{"compound": "F-modified Mo(110) (3.6 F nm⁻² added to the bare surface)", "system": "recoil ejection of Mo from the surface, outward normal recoil of Mo (10 Mo-Mo, 1 Mo-F surface bonds, depth 1.43 Å below the top atom), cell area 0.84 nm², 0 K", "method": "DFT (r2SCAN)", "average Mo-Mo bond length to the surface before the kick [Å]": 2.88, "length of the Mo-F bond anchoring it to the surface prior to recoil [Å]": 2.30, "net Bader charge of the kicked molybdenum atom prior to recoil [e]": 0.15, "avg. Bader charge (bonded F neighbors, pre-kick) [e]": -0.73, "avg. Bader charge (bonded Mo neighbors, pre-kick) [e]": 0.08}